Simulation summary

With GGA-PBEsol, we obtain for Ta6GeSi in Pm-3, No. 200 (biaxial ε_∥ = -1%, (001) plane) an atomic volume of 16 Å3/atom.
Calculations on Na2NiO2 in Immm, No. 71 (+2% uniaxial strain parallel to [100]) with LDA yield a wavenumber of the lowest-lying optical phonon at the Brillouin zone centre (negative if imaginary) of 150.2 1/cm.
Calculations on Ba2SrZr2SnO9 in P3m1 (-1% biaxial strain in the (0001) plane) with PBE0@PBE yield a calculated direct gap E_g,dir of 6.729 eV.
Calculations on rock-salt AlAs in Fm-3m, No. 225 (biaxial ε_∥ = -3%, (001) plane) with LAK (remark: doubtful) yield an E_strained − E_unstrained of 21.82 meV per atom.